bare monoclinic HfO2(-111), one impact of a neutral 25 eV Ar atom, incident along the normal, on a line that passes 0.83 Å from O 1.0 Å below the top and 1.46 Å from Hf 1.5 Å below the top, slab at 0 K, depths below the host's highest atom, negative above it
functional: r2SCAN molecular dynamics
remark: one trajectory, not a mean
shortest projectile–atom distance in the 1.2 fs snapshot: 3.58 Å
shortest projectile–atom distance in the 7.1 fs snapshot: 3.10 Å
shortest projectile–atom distance in the 13 fs snapshot: 2.57 Å
shortest projectile–atom distance in the 19.1 fs snapshot: 2.01 Å
shortest projectile–atom distance in the 25.9 fs snapshot: 1.73 Å
shortest projectile–atom distance in the 36.3 fs snapshot: 1.80 Å

reaction Ru(chd)(CO)3* → Ru(chd)(CO)2* + CO* on Ru(0001) precovered with 10.1 H per nm², 1.59 nm² cell, chd: 1,3-cyclohexadiene
functional: harmonic transition-state theory on RPBE//rev-vdW-DF2
remark: the search may have missed a lower arrangement of the layer; no saddle was found on the path; may be too fast, as any rise to the separated fragments isn't counted
base-10 logarithm of the reaction probability per incident gas molecule at 300 °C, if not blocked by the layer: -3.6

amorphous Si3N4 with 4.3 NH2 and 4.3 NH per nm², reaction [C4H10O3Si]H* + Hf(NMe2)4 → [C4H10O3Si]Hf(NMe2)3* + HNMe2 (Hf(NMe2)4 = tetrakis(dimethylamido)hafnium) at a full inhibitor layer of butyltrihydroxysilane (bound by Si(nBu)(OH)3 + NH2* → SiC4H11O3* + NH3; 3.4 per nm²), less one molecule per cell,, 1.16 nm² cell
functional: r2SCAN+rVV10
remark: an unconfirmed saddle; one patch of a glass that a learned potential made; the reference layer relaxed to a lower form; the slab has a lower form
TS bond length of the reacting H–N pair: 1.51 Å
TS bond length of the reacting Hf–O pair: 2.62 Å
TS bond length of the reacting O–H pair: 1.06 Å
TS bond length of the reacting Hf–N pair: 2.12 Å

transjordanite (dinickel phosphide), r²SCAN geometry
functional: r2SCAN + Boltzmann transport with a constant mean free path
remark: not checked against measurements
three-axis-averaged transverse orbital Δρ/ρ(0) at Bℓ = 100 T nm (ℓ the mean free path): 1.8 %
three-axis-averaged transverse orbital Δρ/ρ(0) at Bℓ = 1000 T nm (ℓ the mean free path): 50 %
orbital contribution to the longitudinal magnetoresistance at Bλ = 100 T nm, averaged over x, y and z: 0.88 %
orbital contribution to the longitudinal magnetoresistance at Bλ = 1000 T nm, averaged over x, y and z: 20 %

hydrogen-passivated silicon (001) 2×1 surface at −1.5% strain parallel to the surface, reaction H* + H* → H2(g) (recombinative desorption) with one atom from each of two neighbouring top atoms that aren't dimerised (SiH-H and SiH-H), 2.29 nm² supercell
functional: transition-state theory on ωB97M-V//r2SCAN+rVV10
remark: r2SCAN+rVV10 missed its lab check on barriers; a lower path may exist
log₁₀ of the first-order rate constant for barrier crossing at 400 °C, in s⁻¹: -8.3
log₁₀ of the first-order rate constant for barrier crossing at 600 °C, in s⁻¹: -3.3
log₁₀ of the first-order rate constant for barrier crossing at 800 °C, in s⁻¹: -0.2
log₁₀ of the first-order rate constant for barrier crossing at 1000 °C, in s⁻¹: 2.0

nickel disilicide, A step (close-packed, with a square microfacet) on the (111) surface, CaF2 structure, unreconstructed (113) vicinal slab, stoichiometric single-height steps separated by 5.5 Å terraces ending in an intact Si-Ni-Si sandwich, energetically preferred edge in PBEsol midway between the Si-rich and Ni-rich limits, most undercoordinated atom Si with 5 neighbors, for the silicon atom having 9 neighbors in a 2.80 Å radius
functional: DFT-PBEsol
outward displacement from the bulk position normal to the vicinal surface: 0.05 Å
mean bond strain with respect to the bulk crystal: 0.6 %

surface reaction CoCl* → Co* + Cl* on the Al/Co-terminated CoAl(110) surface
functional: harmonic transition-state theory on rev-vdW-DF2
remark: this method missed its lab check on barriers; the program warned about an electronic state
lg(k$_{fwd}$/s⁻¹) at 200 °C: 7.5
lg(k$_{fwd}$/s⁻¹) at 300 °C: 8.4
lg(k$_{fwd}$/s⁻¹) at 400 °C: 8.9
log10 of the reverse rate constant in s⁻¹ at 300 °C, per site at unit coverages: 8.6

diamond (carbon), Mg$_\text{i}$, charge-neutral
functional: PBEsol (partly with r2SCAN force constants) + T-matrix and Boltzmann transport
remark: the same calculation in r2SCAN missed its lab check; rough, as it's largely extrapolated to long waves; from a small supercell, whose images affect the defect strongly
lattice thermal conductivity κ$_L$ (300 K, 1e21 defects/cm³): 162 W/mK